Calculated properties

[r2SCAN] K₂VO₂(PO₄) (Cc, monoclinic), Oᵢ: binding energy of one added O atom = -0.62 eV, volume that one added O atom takes up = 12.9 Å³, change of the cell's net moment with one O atom added = 0.00 μB
[r2SCAN] A15 Nb₃Ir, Oᵢ: binding energy of one added O atom = 1.88 eV, volume that one added O atom takes up = 9.8 Å³, change of the cell's net moment with one O atom added = 0.00 μB
[r2SCAN] Sr₂YPaO₆ (P2₁/c, monoclinic), Oᵢ: binding energy of one added O atom = -0.39 eV, volume that one added O atom takes up = 6.7 Å³, change of the cell's net moment with one O atom added = 0.00 μB
[r2SCAN] NaBa2VO5 (Pnma), interstitial O: binding energy of one added O atom = 0.23 eV, volume that one added O atom takes up = 44.7 Å³, change of the cell's net moment with one O atom added = 0.00 μB
[r2SCAN] ZrIrSn (F4̄3m, cubic), Oᵢ: binding energy of one added O atom = 2.18 eV, volume that one added O atom takes up = 8.8 Å³, change of the cell's net moment with one O atom added = 0.00 μB
[r2SCAN] Na9Li19Si7O28 (P1), interstitial O: binding energy of one added O atom = 0.08 eV, volume that one added O atom takes up = 11.6 Å³, change of the cell's net moment with one O atom added = 0.00 μB
[r2SCAN] Rb₂₆Si₆O₂₅ (P3, trigonal), Oᵢ: binding energy of one added O atom = 1.04 eV, volume that one added O atom takes up = -5.2 Å³, change of the cell's net moment with one O atom added = 0.00 μB
[r2SCAN] ZrOsGe (Pnma, orthorhombic), Oᵢ: binding energy of one added O atom = 2.06 eV, volume that one added O atom takes up = 7.6 Å³, change of the cell's net moment with one O atom added = 0.00 μB
[r2SCAN] Ba2CuO3 (Immm), interstitial O: binding energy of one added O atom = 1.08 eV, volume that one added O atom takes up = 10.3 Å³, change of the cell's net moment with one O atom added = 0.00 μB, size of the change of volume on adding one O atom = 10.3 Å³
[r2SCAN] Ba₅Nb₂O₁₀ (C222₁, orthorhombic), Oᵢ: binding energy of one added O atom = 0.87 eV, volume that one added O atom takes up = 2.8 Å³, change of the cell's net moment with one O atom added = 0.00 μB
[r2SCAN] K₃SbO₄ (P2/c, monoclinic), Oᵢ: binding energy of one added O atom = -0.15 eV, volume that one added O atom takes up = 13.4 Å³, change of the cell's net moment with one O atom added = 0.00 μB
[r2SCAN] KGdO2 (R-3m), interstitial O: binding energy of one added O atom = -0.45 eV, volume that one added O atom takes up = 8.9 Å³, change of the cell's net moment with one O atom added = 0.00 μB
[LDA] NaLi₃SiO₄ (P1, triclinic), Oᵢ: binding energy of one added O atom = 0.19 eV, volume that one added O atom takes up = 8.6 Å³, change of the cell's net moment with one O atom added = 0.00 μB
[PBE] CsRb3Zn2O4 (Cm), interstitial O: binding energy of one added O atom = 0.43 eV, volume that one added O atom takes up = 30.4 Å³, change of the cell's net moment with one O atom added = 0.00 μB
[r2SCAN] Zr₂Ru₃Ir (P6₃/mmc, hexagonal), Oᵢ: binding energy of one added O atom = 1.83 eV, volume that one added O atom takes up = 8.2 Å³, change of the cell's net moment with one O atom added = -0.80 μB
[r2SCAN] NaGdO2 (I41/amd), interstitial O: binding energy of one added O atom = -0.56 eV, volume that one added O atom takes up = 8.7 Å³, change of the cell's net moment with one O atom added = 0.00 μB
[r2SCAN] KNaZnO₂ (C2/c, monoclinic), Oᵢ: binding energy of one added O atom = 0.00 eV, volume that one added O atom takes up = 11.6 Å³, change of the cell's net moment with one O atom added = 0.00 μB
[r2SCAN] LuCu₂ScO₄ (P3̄m1, trigonal), Oᵢ: binding energy of one added O atom = 0.98 eV, volume that one added O atom takes up = -1.8 Å³, change of the cell's net moment with one O atom added = 2 μB, size of the change of volume on adding one O atom = 1.8 Å³
[r2SCAN] LuCu₂InO₄ (P3̄m1, trigonal), Oᵢ: binding energy of one added O atom = 1.03 eV, volume that one added O atom takes up = -0.5 Å³, change of the cell's net moment with one O atom added = 2 μB, size of the change of volume on adding one O atom = 0.5 Å³
[r2SCAN] KNaGdTaO₅ (P4/nmm, tetragonal), Oᵢ: binding energy of one added O atom = -0.55 eV, volume that one added O atom takes up = 9.3 Å³, change of the cell's net moment with one O atom added = 0.00 μB
[r2SCAN] Hf₅GaGe₃ (P6₃/mcm, hexagonal), Oᵢ: binding energy of one added O atom = 2.36 eV, volume that one added O atom takes up = 13.5 Å³, change of the cell's net moment with one O atom added = 0.00 μB
[r2SCAN] RbGdO₂ (R3̄m, rhombohedral), Oᵢ: binding energy of one added O atom = -0.37 eV, volume that one added O atom takes up = 9.6 Å³, change of the cell's net moment with one O atom added = 0.00 μB
[r2SCAN] Ba₂GdAlO₅ (P2₁/m, monoclinic), Oᵢ: binding energy of one added O atom = -0.35 eV, volume that one added O atom takes up = 6.7 Å³, change of the cell's net moment with one O atom added = 0.00 μB
[r2SCAN] KNaGdNbO₅ (P4/nmm, tetragonal), Oᵢ: binding energy of one added O atom = -0.51 eV, volume that one added O atom takes up = 9.5 Å³, change of the cell's net moment with one O atom added = 0.00 μB
[r2SCAN] Zr₂Os₃Ir (Cmcm, orthorhombic), Oᵢ: binding energy of one added O atom = 1.59 eV, volume that one added O atom takes up = 8.9 Å³, change of the cell's net moment with one O atom added = 0.00 μB
[r2SCAN] Cs₃Rb₄GdO₅ (P1, triclinic), Oᵢ: binding energy of one added O atom = 1.02 eV, volume that one added O atom takes up = 15.9 Å³, change of the cell's net moment with one O atom added = 0.00 μB